Within r²SCAN+U, Cr8PaTiSn7As7O48 [No. 5] (remark: the magnetic order is undecided) is found to have a net moment of 0.00 μB per atom. Mg4PoSe3 [No. 164] was studied in r²SCAN, where its volume equals 22.5 Å³ per atom. Within PBEsol, at the ground state's structure, GdScO3 [No. 62] is found to have an estimated depth of Ce³⁺'s 5d level below the conduction band of 0.40 eV. Within r²SCAN, Ra2Zr6N9 [No. 162] is found to have an energy of formation of -1.62 eV per atom. Within r²SCAN, a (10-11) slab of wadeite-type Rb2TiSi3O9 (remark: may be polar) is found to have a surface energy of 1.07 J/m². CaLa2SnO6 [No. 148] was studied in HSE, where its net moment equals 0.00 μB per atom. Within HSE, CsNbTeO6 [No. 91] is found to have an energy of formation of -1.93 eV per atom. Within r²SCAN, Sc2TaRe3 [R-3m] is found to have a density of 12.85 g/cm³, an energy above competing phases of 43 meV/atom, a cohesive energy of 6.76 eV/atom and a states at Fermi level of 0.54 per eV per atom. Within BEEF-vdW, on RPBE's structures, a (10-11) slab of Ag4ZnGa3O8 [No. 166] (slab: large) (remark: relaxed again to a volume 8% larger than its try's) is found to have an adsorption energy of O by BEEF-vdW of 3.08 eV, an adsorption energy of OOH by BEEF-vdW of 4.19 eV and an adsorption energy of O less that of OOH by BEEF-vdW of -1.10 eV. Within the study of adsorption in HSE06 (starting from r²SCAN+rVV10's structures), a (001) slab of Mg3ZnSb2N6 [No. 4] is found to have an adsorption energy of O by HSE06 of 2.25 eV, an adsorption energy of S by HSE06 of 0.05 eV and an adsorption energy of O less that of S by HSE06 of 2.20 eV. HgIn4Se3 [Pmn21] was studied in r²SCAN+rVV10, where its energy of formation equals -0.37 eV per atom. The (11-20) surface of YRh2 [P63/mmc] was studied in r²SCAN, where its work function equals 3.95 eV. GdZn3ON16H32Cl7 [No. 6] was studied in a learned potential, harmonic, on a structure that the potential relaxed and DFT didn't, where its lowest optical phonon at Γ (negative if imaginary) by a learned potential equals -67 cm⁻¹, its highest phonon at Γ without the LO shift by a learned potential equals 3529 cm⁻¹, its lowest phonon among the waves that double the cell (negative if imaginary) by a learned potential equals -67 cm⁻¹, its most imaginary phonon (negative, or 0 if there is none) by a learned potential equals -67 cm⁻¹ and its top of the phonon spectrum by a learned potential equals 3531 cm⁻¹. Sc2Zr3Pb2B8 [No. 164] was studied in r²SCAN, where its net moment equals 0.00 μB per atom. IrPt3Sn4 [P-3m1] was studied in r²SCAN, where its shear modulus equals 52 GPa and its Young's modulus equals 141 GPa. Within r²SCAN, HfTiTc [No. 107] (no spin) is found to have an energy of formation of -0.35 eV per atom. Within r²SCAN, ZrSnGe [No. 63] is found to have a net moment of 0.00 μB per atom. A (10-13) slab of HfPd3 [No. 194] was studied in r²SCAN, where its surface energy equals 1.90 J/m². CdAl2SiN4 [Cmc21] was studied in HSE, where its net moment equals 0.00 μB per atom. LaWCoNiSi2 [No. 156] was studied in GGA-PBEsol, where its density equals 8.59 g/cm³, its energy above competing phases equals 109 meV/atom and its states at Fermi level equals 0.44 per eV per atom. Within r²SCAN, Al4SnO8 [No. 12] is found to have a bulk modulus of 162 GPa. A (11-23) slab of Al3ReO6 [No. 148] was studied in r²SCAN, where its surface energy equals 1.71 J/m². A (31-1) slab of AgMgGaSe3 [No. 8] was studied in r²SCAN+rVV10, where its surface energy equals 0.54 J/m². Within r²SCAN, a (01-11) slab of Zr2O2Te [No. 164] is found to have a surface energy of 0.35 J/m².